Relaxed structures from a DFT study of atomic O adsorbed on Rh(211) precovered with 5.6 O per nm²

They can include metastable forms and reference structures, such as a clean host or a free molecule. Learned potentials proposed many of the starting structures, and made any amorphous part.

A slab (O11Rh120), relaxed in rev-vdW-DF2 with the first 60 atoms held:
131
Lattice="13.4753 0 0 -2.6951 13.2031 0 0 0 22.5" pbc="T T F"
Rh 6.738 0 6
Rh -0.27 1.32 6
Rh 6.199 2.641 6
Rh -0.808 3.961 6
Rh 5.66 5.281 6
Rh -1.347 6.601 6
Rh 5.121 7.922 6
Rh -1.887 9.242 6
Rh 4.582 10.562 6
Rh -2.426 11.883 6
Rh 2.156 0.44 6.778
Rh 8.624 1.76 6.778
Rh 1.617 3.081 6.778
Rh 8.085 4.401 6.778
Rh 1.078 5.721 6.778
Rh 7.546 7.042 6.778
Rh 0.539 8.362 6.778
Rh 7.007 9.682 6.778
Rh 0 11.002 6.778
Rh 6.468 12.323 6.778
Rh 11.05 0.88 7.556
Rh 4.043 2.2 7.556
Rh 10.511 3.521 7.556
Rh 3.504 4.841 7.556
Rh 9.972 6.161 7.556
Rh 2.965 7.482 7.556
Rh 9.433 8.802 7.556
Rh 2.426 10.122 7.556
Rh 8.894 11.443 7.556
Rh 1.887 12.763 7.556
Rh 0 0 8.334
Rh 6.468 1.32 8.334
Rh -0.539 2.641 8.334
Rh 5.929 3.961 8.334
Rh -1.078 5.281 8.334
Rh 5.39 6.601 8.334
Rh -1.617 7.922 8.334
Rh 4.851 9.242 8.334
Rh -2.156 10.562 8.334
Rh 4.312 11.883 8.334
Rh 8.894 0.44 9.112
Rh 1.887 1.76 9.112
Rh 8.355 3.081 9.112
Rh 1.347 4.401 9.112
Rh 7.816 5.721 9.112
Rh 0.808 7.042 9.112
Rh 7.277 8.362 9.112
Rh 0.27 9.682 9.112
Rh 6.738 11.002 9.112
Rh -0.269 12.323 9.112
Rh 4.312 0.88 9.89
Rh 10.78 2.2 9.89
Rh 3.773 3.521 9.89
Rh 10.241 4.841 9.89
Rh 3.234 6.161 9.89
Rh 9.702 7.482 9.89
Rh 2.695 8.802 9.89
Rh 9.163 10.122 9.89
Rh 2.156 11.443 9.89
Rh 8.624 12.763 9.89
Rh 12.641 3.97 10.632
Rh 5.645 5.264 10.637
Rh 11.574 9.255 10.633
Rh 4.58 10.538 10.645
Rh 11.042 11.906 10.629
Rh 4.027 13.182 10.631
Rh 13.185 1.347 10.675
Rh 6.186 2.604 10.655
Rh 12.095 6.634 10.664
Rh 5.102 7.893 10.689
Rh 2.144 0.463 11.407
Rh 8.588 1.73 11.414
Rh 1.573 3.099 11.449
Rh 8.074 4.386 11.397
Rh 1.045 5.735 11.38
Rh 7.503 7.02 11.433
Rh 0.492 8.374 11.445
Rh 7.014 9.668 11.381
Rh -0.009 11.013 11.401
Rh 6.463 12.293 11.439
Rh 9.97 6.162 12.144
Rh 2.449 10.127 12.15
Rh 11.055 0.857 12.156
Rh 4.04 2.219 12.169
Rh 10.489 3.506 12.176
Rh 3.495 4.838 12.164
Rh 2.937 7.5 12.188
Rh 9.404 8.799 12.196
Rh 8.923 11.441 12.179
Rh 1.875 12.771 12.186
Rh 5.986 3.862 12.946
Rh 12.357 5.354 12.927
Rh -2.122 10.664 12.939
Rh 4.346 11.815 12.935
Rh 0.004 0.05 13.039
Rh 6.501 1.223 13.12
Rh 12.906 2.738 13.079
Rh 5.405 6.455 13.103
Rh 11.833 8.03 13.091
Rh 4.817 9.177 13.063
Rh 8.892 0.369 13.739
Rh 1.812 1.831 13.739
Rh 8.333 3.02 13.675
Rh 1.303 4.471 13.728
Rh 7.835 5.637 13.726
Rh 0.728 7.081 13.725
Rh 0.265 9.773 13.736
Rh -0.318 12.385 13.68
Rh 7.277 8.278 13.753
Rh 6.731 10.915 13.84
Rh 2.647 8.853 14.479
Rh 8.693 12.72 14.502
Rh 4.234 0.991 14.592
Rh 10.754 2.113 14.585
Rh 3.948 3.719 14.6
Rh 10.352 4.72 14.574
Rh 3.072 6.266 14.567
Rh 9.683 7.35 14.597
Rh 9.424 10.023 14.591
Rh 2.26 11.618 14.586
O 5.902 9.305 14.708
O 5.939 0.115 14.83
O 11.982 3.597 14.79
O 4.831 5.493 14.825
O 10.95 8.781 14.835
O 1.247 5.863 15.199
O 2.913 2.201 15.33
O 9.915 0.601 15.419
O 8.904 5.756 15.393
O 1.392 10.06 15.373
O 8.05 11.082 15.392

A slab (O11Rh120), relaxed in rev-vdW-DF2 with the first 60 atoms held:
131
Lattice="13.4753 0 0 -2.6951 13.2031 0 0 0 22.5" pbc="T T F"
Rh 6.738 0 6
Rh -0.27 1.32 6
Rh 6.199 2.641 6
Rh -0.808 3.961 6
Rh 5.66 5.281 6
Rh -1.347 6.601 6
Rh 5.121 7.922 6
Rh -1.887 9.242 6
Rh 4.582 10.562 6
Rh -2.426 11.883 6
Rh 2.156 0.44 6.778
Rh 8.624 1.76 6.778
Rh 1.617 3.081 6.778
Rh 8.085 4.401 6.778
Rh 1.078 5.721 6.778
Rh 7.546 7.042 6.778
Rh 0.539 8.362 6.778
Rh 7.007 9.682 6.778
Rh 0 11.002 6.778
Rh 6.468 12.323 6.778
Rh 11.05 0.88 7.556
Rh 4.043 2.2 7.556
Rh 10.511 3.521 7.556
Rh 3.504 4.841 7.556
Rh 9.972 6.161 7.556
Rh 2.965 7.482 7.556
Rh 9.433 8.802 7.556
Rh 2.426 10.122 7.556
Rh 8.894 11.443 7.556
Rh 1.887 12.763 7.556
Rh 0 0 8.334
Rh 6.468 1.32 8.334
Rh -0.539 2.641 8.334
Rh 5.929 3.961 8.334
Rh -1.078 5.281 8.334
Rh 5.39 6.601 8.334
Rh -1.617 7.922 8.334
Rh 4.851 9.242 8.334
Rh -2.156 10.562 8.334
Rh 4.312 11.883 8.334
Rh 8.894 0.44 9.112
Rh 1.887 1.76 9.112
Rh 8.355 3.081 9.112
Rh 1.347 4.401 9.112
Rh 7.816 5.721 9.112
Rh 0.808 7.042 9.112
Rh 7.277 8.362 9.112
Rh 0.27 9.682 9.112
Rh 6.738 11.002 9.112
Rh -0.269 12.323 9.112
Rh 4.312 0.88 9.89
Rh 10.78 2.2 9.89
Rh 3.773 3.521 9.89
Rh 10.241 4.841 9.89
Rh 3.234 6.161 9.89
Rh 9.702 7.482 9.89
Rh 2.695 8.802 9.89
Rh 9.163 10.122 9.89
Rh 2.156 11.443 9.89
Rh 8.624 12.763 9.89
Rh 12.644 3.947 10.632
Rh 5.636 5.285 10.635
Rh 12.116 6.599 10.631
Rh 11.576 9.233 10.629
Rh 4.56 10.561 10.644
Rh -2.426 11.888 10.621
Rh 13.178 1.312 10.705
Rh 6.167 2.651 10.675
Rh 5.106 7.929 10.659
Rh 4.014 13.194 10.663
Rh 2.122 0.434 11.415
Rh 8.583 1.756 11.403
Rh 1.579 3.063 11.417
Rh 8.049 4.402 11.412
Rh 1.067 5.715 11.392
Rh 7.537 7.039 11.421
Rh 0.532 8.358 11.421
Rh 7 9.675 11.391
Rh -0.015 10.996 11.391
Rh 6.441 12.326 11.388
Rh 11.032 0.879 12.146
Rh 4.034 2.187 12.165
Rh 10.491 3.519 12.187
Rh 3.494 4.832 12.178
Rh 9.992 6.167 12.159
Rh 2.99 7.487 12.172
Rh 9.455 8.8 12.168
Rh 2.405 10.113 12.181
Rh 8.862 11.435 12.192
Rh 1.896 12.761 12.209
Rh -1.058 5.317 12.931
Rh -2.125 10.519 12.927
Rh 6.456 1.345 12.993
Rh 5.435 6.668 12.962
Rh 11.859 7.904 13.01
Rh 4.294 11.88 13.041
Rh 12.904 2.676 13.09
Rh 5.922 4.03 13.096
Rh 4.831 9.217 13.112
Rh 10.767 13.145 13.085
Rh 8.844 0.477 13.714
Rh 1.823 1.728 13.734
Rh 8.299 3.072 13.671
Rh 1.34 4.395 13.667
Rh 7.858 5.702 13.742
Rh 0.747 6.981 13.728
Rh 7.288 8.367 13.748
Rh 0.181 9.661 13.73
Rh 6.737 11.005 13.699
Rh -0.307 12.289 13.658
Rh 9.785 7.498 14.501
Rh 2.631 8.732 14.533
O 4.974 10.644 14.499
Rh 4.293 0.855 14.623
Rh 10.686 2.167 14.604
Rh 3.723 3.452 14.588
Rh 10.422 4.793 14.567
Rh 3.392 6.091 14.567
Rh 9.312 10.251 14.564
Rh 2.121 11.433 14.635
Rh 8.517 12.785 14.595
O 11.984 3.583 14.816
O 4.977 4.913 14.793
O 10.269 11.987 14.804
O 3.035 12.992 15.208
O 1.9 7.054 15.342
O 8.425 8.717 15.334
O 9.795 0.638 15.437
O 2.841 1.921 15.405
O 9.012 5.853 15.355
O 1.225 9.901 15.391

A slab (O10Rh120), relaxed in rev-vdW-DF2 with the first 60 atoms held:
130
Lattice="13.4753 0 0 -2.6951 13.2031 0 0 0 22.5" pbc="T T F"
Rh 6.738 0 6
Rh -0.27 1.32 6
Rh 6.199 2.641 6
Rh -0.808 3.961 6
Rh 5.66 5.281 6
Rh -1.347 6.601 6
Rh 5.121 7.922 6
Rh -1.887 9.242 6
Rh 4.582 10.562 6
Rh -2.426 11.883 6
Rh 2.156 0.44 6.778
Rh 8.624 1.76 6.778
Rh 1.617 3.081 6.778
Rh 8.085 4.401 6.778
Rh 1.078 5.721 6.778
Rh 7.546 7.042 6.778
Rh 0.539 8.362 6.778
Rh 7.007 9.682 6.778
Rh 0 11.002 6.778
Rh 6.468 12.323 6.778
Rh 11.05 0.88 7.556
Rh 4.043 2.2 7.556
Rh 10.511 3.521 7.556
Rh 3.504 4.841 7.556
Rh 9.972 6.161 7.556
Rh 2.965 7.482 7.556
Rh 9.433 8.802 7.556
Rh 2.426 10.122 7.556
Rh 8.894 11.443 7.556
Rh 1.887 12.763 7.556
Rh 0 0 8.334
Rh 6.468 1.32 8.334
Rh -0.539 2.641 8.334
Rh 5.929 3.961 8.334
Rh -1.078 5.281 8.334
Rh 5.39 6.601 8.334
Rh -1.617 7.922 8.334
Rh 4.851 9.242 8.334
Rh -2.156 10.562 8.334
Rh 4.312 11.883 8.334
Rh 8.894 0.44 9.112
Rh 1.887 1.76 9.112
Rh 8.355 3.081 9.112
Rh 1.347 4.401 9.112
Rh 7.816 5.721 9.112
Rh 0.808 7.042 9.112
Rh 7.277 8.362 9.112
Rh 0.27 9.682 9.112
Rh 6.738 11.002 9.112
Rh -0.269 12.323 9.112
Rh 4.312 0.88 9.89
Rh 10.78 2.2 9.89
Rh 3.773 3.521 9.89
Rh 10.241 4.841 9.89
Rh 3.234 6.161 9.89
Rh 9.702 7.482 9.89
Rh 2.695 8.802 9.89
Rh 9.163 10.122 9.89
Rh 2.156 11.443 9.89
Rh 8.624 12.763 9.89
Rh 6.716 -0.001 10.631
Rh 13.192 1.308 10.638
Rh 6.177 2.651 10.629
Rh 5.648 5.289 10.637
Rh 12.119 6.581 10.633
Rh 11.577 9.226 10.633
Rh 12.646 3.93 10.68
Rh 5.095 7.939 10.657
Rh 4.57 10.582 10.687
Rh 11.04 11.851 10.659
Rh 2.152 0.432 11.403
Rh 8.599 1.768 11.381
Rh 1.589 3.051 11.424
Rh 8.057 4.413 11.437
Rh 1.064 5.697 11.381
Rh 7.511 7.052 11.428
Rh 0.515 8.352 11.405
Rh 7.002 9.697 11.389
Rh -0.028 10.981 11.415
Rh 6.428 12.325 11.476
Rh 11.048 0.882 12.165
Rh 4.054 2.229 12.18
Rh 10.488 3.543 12.182
Rh 3.494 4.841 12.177
Rh 9.981 6.176 12.151
Rh 2.966 7.476 12.196
Rh 9.406 8.814 12.194
Rh 2.435 10.108 12.153
Rh 8.891 11.473 12.184
Rh 1.865 12.755 12.18
Rh 6.435 1.392 12.91
Rh -1.59 7.839 12.94
Rh -2.624 13.142 12.945
Rh 5.901 3.996 13.005
Rh 12.402 5.238 13.029
Rh 5.374 6.605 12.982
Rh -0.5 2.553 13.128
Rh 4.795 9.261 13.093
Rh -2.114 10.472 13.087
Rh 4.271 11.999 13.088
Rh 8.865 0.513 13.739
Rh 1.946 1.72 13.746
Rh 8.269 3.126 13.732
Rh 1.303 4.379 13.681
Rh 7.752 5.764 13.748
Rh 0.82 6.946 13.676
Rh 7.244 8.402 13.741
Rh 0.258 9.618 13.731
Rh -0.286 12.278 13.677
Rh 6.652 11.101 13.84
Rh 10.25 4.904 14.455
Rh 3.225 6.187 14.513
Rh 2.631 8.685 14.491
Rh 4.49 0.784 14.574
Rh 10.634 2.325 14.568
Rh 3.829 3.541 14.618
Rh 9.814 7.647 14.59
Rh 9.153 10.272 14.58
Rh 2.101 11.332 14.613
Rh 8.852 13.003 14.615
O 5.898 9.444 14.726
O 12.404 1.582 14.84
O 10.82 9.33 14.822
O 3.363 12.777 14.818
O 8.808 1.915 15.198
O 8.945 6.066 15.33
O 3.089 1.861 15.364
O 1.29 9.773 15.446
O 7.89 11.482 15.375
O 3.91 5.034 15.79
